{"compound": "Y4GeCBi", "space_group": "Cmcm", "method": "r²SCAN", "electric field gradient Vzz at Bi [×10²¹ V/m²]": -22.0, "bismuth electric field gradient (EFG) asymmetry parameter": 0.17, "magnitude of CQ(Bi) [MHz]": 225, "highest pure quadrupole resonance frequency of bismuth [MHz]": 37.4}
{"compound": "tetragonal ErCu2Ge2 (erbium copper germanide)", "space_group": "I4/mmm", "method": "r²SCAN", "electric field gradient Vzz at Cu [×10²¹ V/m²]": -0.85, "copper electric field gradient (EFG) asymmetry parameter": 0.00, "magnitude of CQ(Cu) [MHz]": 4.52, "highest pure quadrupole resonance frequency of copper [MHz]": 2.26, "electric field gradient Vzz at Ge [×10²¹ V/m²]": 5.29, "germanium electric field gradient (EFG) asymmetry parameter": 0.00}
{"compound": "triclinic CrV3Sb2P6O24", "space_group": "P1", "method": "r2SCAN+U", "electric field gradient Vzz at Cr [×10²¹ V/m²]": 0.79, "chromium electric field gradient (EFG) asymmetry parameter": 0.38, "magnitude of CQ(Cr) [MHz]": 2.85, "highest pure quadrupole resonance frequency of chromium [MHz]": 1.46}
{"compound": "SrPt4Si4", "space_group": "I422", "method": "r²SCAN", "electric field gradient Vzz at Sr [×10²¹ V/m²]": 10.0, "strontium electric field gradient (EFG) asymmetry parameter": 0.00, "magnitude of CQ(Sr) [MHz]": 73.8, "highest pure quadrupole resonance frequency of strontium [MHz]": 12.3, "electric field gradient Vzz at Si [×10²¹ V/m²]": 1.45, "silicon electric field gradient (EFG) asymmetry parameter": 0.26}
{"compound": "hexagonal Sc3ZnAl3Si2 (scandium zinc aluminum silicide)", "space_group": "P-62m", "method": "r²SCAN", "electric field gradient Vzz at Sc [×10²¹ V/m²]": 1.11, "scandium electric field gradient (EFG) asymmetry parameter": 0.09, "magnitude of CQ(Sc) [MHz]": 5.88, "highest pure quadrupole resonance frequency of scandium [MHz]": 1.26, "electric field gradient Vzz at Zn [×10²¹ V/m²]": -1.99, "zinc electric field gradient (EFG) asymmetry parameter": 0.00}
{"compound": "triclinic MgCr2Sb2P4O16", "space_group": "P-1", "method": "r2SCAN+U", "electric field gradient Vzz at Mg [×10²¹ V/m²]": -2.40, "magnesium electric field gradient (EFG) asymmetry parameter": 0.37, "magnitude of CQ(Mg) [MHz]": 11.5, "highest pure quadrupole resonance frequency of magnesium [MHz]": 3.38, "electric field gradient Vzz at Cr [×10²¹ V/m²]": -2.86, "chromium electric field gradient (EFG) asymmetry parameter": 0.94}
{"compound": "triclinic C10H11Br2CuNO5S", "space_group": "P-1", "method": "r2SCAN+rVV10", "electric field gradient Vzz at N [×10²¹ V/m²]": -3.66, "nitrogen electric field gradient (EFG) asymmetry parameter": 0.78, "magnitude of CQ(N) [MHz]": 1.81, "highest pure quadrupole resonance frequency of nitrogen [MHz]": 1.71, "electric field gradient Vzz at Cu [×10²¹ V/m²]": -9.32, "copper electric field gradient (EFG) asymmetry parameter": 0.31}
{"compound": "orthorhombic NiGeTe", "space_group": "Pmn2_1", "method": "r²SCAN", "electric field gradient Vzz at Ni [×10²¹ V/m²]": -1.12, "nickel electric field gradient (EFG) asymmetry parameter": 0.42, "magnitude of CQ(Ni) [MHz]": 4.41, "highest pure quadrupole resonance frequency of nickel [MHz]": 2.27, "electric field gradient Vzz at Ge [×10²¹ V/m²]": 10.4, "germanium electric field gradient (EFG) asymmetry parameter": 0.59}
{"compound": "rhombohedral Au3Rb8OBr3", "space_group": "R-3m", "method": "r2SCAN+rVV10", "electric field gradient Vzz at O [×10²¹ V/m²]": 0.61, "oxygen electric field gradient (EFG) asymmetry parameter": 0.00, "magnitude of CQ(O) [MHz]": 0.375, "highest pure quadrupole resonance frequency of oxygen [MHz]": 0.112, "electric field gradient Vzz at Br [×10²¹ V/m²]": 1.30, "bromine electric field gradient (EFG) asymmetry parameter": 0.15}
{"compound": "monoclinic Ba2CoNi4Ge4 (barium cobalt nickel germanide)", "space_group": "C2/m", "method": "r²SCAN", "electric field gradient Vzz at Ba [×10²¹ V/m²]": -7.39, "barium electric field gradient (EFG) asymmetry parameter": 0.32, "magnitude of CQ(Ba) [MHz]": 42.2, "highest pure quadrupole resonance frequency of barium [MHz]": 21.5, "electric field gradient Vzz at Co [×10²¹ V/m²]": 9.53, "cobalt electric field gradient (EFG) asymmetry parameter": 0.09}
{"compound": "hexagonal Cs3Y2I9 (cesium yttrium iodide)", "space_group": "P6_3/mmc", "method": "r2SCAN+rVV10", "electric field gradient Vzz at Y [×10²¹ V/m²]": 0.93, "yttrium electric field gradient (EFG) asymmetry parameter": 0.00}
{"compound": "Ba2B2O5", "space_group": "Immm", "method": "r²SCAN", "electric field gradient Vzz at Ba [×10²¹ V/m²]": 16.6, "barium electric field gradient (EFG) asymmetry parameter": 0.32, "magnitude of CQ(Ba) [MHz]": 94.8, "highest pure quadrupole resonance frequency of barium [MHz]": 48.2, "electric field gradient Vzz at B [×10²¹ V/m²]": 2.51, "boron electric field gradient (EFG) asymmetry parameter": 0.46}